Calculated properties

When a Ga atom (bonded to 5 O at 1.90 to 2.04 Å) in amorphous InGaO_x (In/Ga = 2/1) (defect-free, quenched sample 2) is calculated with r2SCAN (remark: such values missed their lab check; a learned potential made the glass), the quadrupole coupling C_Q of ⁷¹Ga is 19.1 MHz and the field-gradient asymmetry η is 0.67.